DFT results

MgZn₂SeTe₂ in P3m1, +1.2% uniaxial strain along [0001] by PET-OMAD-S (machine-learned potential) => energy relative to the unstrained structure 0.888 meV atom⁻¹, tension-positive uniaxial stress 0.870 GPa
cubic diamond (carbon), +1.2% biaxial strain in the (110) plane by PET-OMAD-S (machine-learned potential) => energy relative to the unstrained structure 5.731 meV atom⁻¹, average in-plane stress (tensile positive) 13.36 GPa